Crystal & Symmetry & System & Theory & Remark & DOS near E$_{F}$ (about ±0.2 eV) [states/eV per atom] \\
\hline
fluorite-type PtAl2 & Fm-3m & (111) surface, 6.8 Å film & revPBE & doubtful & 0.420 \\
B2 CaCd & Pm-3m & (110) surface, 13.3 Å film & DFT (PBEsol) & doubtful & 0.645 \\
orthorhombic Hf$_{2}$Mo$_{2}$CN & Cmmm & (100) slab, thickness t = 3.5 Å & DFT (PBEsol) & - & 0.878 \\
tetragonal chromium disilicide (CrSi$_{2}$) & I4/mmm & (110) slab, thickness t = 13.1 Å & r2SCAN meta-GGA & doubtful & 0.471 \\
cubic NiAg$_{3}$ & Pm-3m & (111) slab, thickness t = 11.3 Å & DFT (PBEsol) & doubtful & 0.523 \\
rhombohedral Ge$_{2}$SiC & R3m & (11-20) slab, thickness t = 8.8 Å & DFT (PBE) & - & 0.303 \\
monoclinic niobium(IV) oxide (NbO$_{2}$) & C2/m & (001) slab, thickness t = 12.6 Å & DFT (PBEsol) & - & 0.464 \\
hcp copper & P6$_{3}$/mmc & (11-20) slab, thickness t = 7.7 Å & DFT-LDA & - & 0.393 \\